Computed values

When Mn3STe2 [P3m1] is calculated with PBEsol, the electronic density of states near the Fermi level (within about 0.4 eV) is 0.802 states/eV per atom, the spin polarisation in the vicinity of the Fermi level is -66.59 % and the largest local magnetic moment (spin contribution) is 4.323 Bohr magnetons. We ran BEEF-vdW on ZrNi2Ge3 [I4/mmm, #139] and found that its electronic density of states near the Fermi level (within about 0.4 eV) is 0.419 states/eV per atom. We ran OFR2 on Zr3TaC2 [C2/m, #12] and found that its electronic density of states near the Fermi level (within about 0.4 eV) is 0.578 states/eV per atom. When TiMo2Co [Imm2, #44] (spins up-up-down-down) is calculated with OFR2, the electronic density of states near the Fermi level (within about 0.4 eV) is 0.849 states/eV per atom, the largest local magnetic moment (spin contribution) is 1.284 Bohr magnetons and the energy relative to the state initialized with parallel spins is -0.161 meV per Co atom. When VZr2Pt2S10 [P-3m1, #164] is calculated with LDA, the electronic density of states near the Fermi level (within about 0.4 eV) is 0.264 states/eV per atom, the spin polarisation in the vicinity of the Fermi level is 55.53 % and the largest local magnetic moment (spin contribution) is 1.214 Bohr magnetons. We ran r²SCAN on copper zinc germanium sulfide [Ama2, #40] (on the lattice of Cu2ZnSnS4) and found that its electronic density of states near the Fermi level (within about 0.4 eV) is 0.320 states/eV per atom. When Ta2Nb2MoP5 [P-6m2] (P-6m2 order with 0% unlike pairs) is calculated with MS1, the electronic density of states near the Fermi level (within about 0.4 eV) is 0.289 states/eV per atom. We ran LDA on CrAu2 [I4/mmm] (+1.2% uniaxial strain along [001]) and found that its electronic density of states near the Fermi level (within about 0.4 eV) is 0.740 states/eV per atom, its largest local magnetic moment (spin contribution) is 3.258 Bohr magnetons, its local orbital moment on the most magnetic species is -0.045 Bohr magnetons, its strain energy is 0.983 meV atom⁻¹ and its axial stress under uniaxial loading (tensile positive) is 1.815 GPa. When GeC2P4 [Pn-3m, #224] is calculated with LAK, the electronic density of states near the Fermi level (within about 0.4 eV) is 0.906 states/eV per atom. When zirconium dodecaboride [Fm-3m, #225] is calculated with r2SCAN+D3(BJ), the electronic density of states near the Fermi level (within about 0.4 eV) is 0.095 states/eV per atom. We ran r2SCAN+D3(BJ) on NbWS2Se2 [Pm, #6] and found that its electronic density of states near the Fermi level (within about 0.4 eV) is 0.348 states/eV per atom. We ran PBEsol on IrRhNi4Al6 [I4mm, #107] and found that its electronic density of states near the Fermi level (within about 0.4 eV) is 0.449 states/eV per atom, its polycrystalline shear modulus in the Voigt-Reuss-Hill approximation is 76.54 GPa, its Young's modulus (Voigt–Reuss–Hill average) is 202.3 GPa, its elastic constant C11 is 324.9 GPa, its elastic constant C12 is 81.42 GPa and its elastic constant C13 is 159.8 GPa. We ran r²SCAN on Sr4La4Sb3As [Amm2] and found that its electronic density of states near the Fermi level (within about 0.4 eV) is 0.593 states/eV per atom. We ran LAK on FeNi9Cu2 [P4/mmm, #123] (+2.4% uniaxial strain along [001]) and found that its electronic density of states near the Fermi level (within about 0.4 eV) is 0.805 states/eV per atom, its spin polarisation in the vicinity of the Fermi level is -66.47 % and its largest local magnetic moment (spin contribution) is 3.197 Bohr magnetons. When Mn5Ga2Ge [I-4m2, #119] (-2% biaxial strain in the (001) plane) is calculated with r²SCAN (remark: not the ground state), the electronic density of states near the Fermi level (within about 0.4 eV) is 0.676 states/eV per atom, the largest local magnetic moment (spin contribution) is 3.821 Bohr magnetons, the strain energy is 4.525 meV atom⁻¹ and the half-trace of the in-plane stress tensor (compression negative) is -2.679 GPa. When Sn5S6Te4 [P3m1, #156] (+1.6% biaxial strain in the (0001) plane, other dimensions held) is calculated with r2SCAN+D3(BJ), the electronic density of states near the Fermi level (within about 0.4 eV) is 0.210 states/eV per atom and the half-trace of the in-plane stress tensor (compression negative) is 1.816 GPa.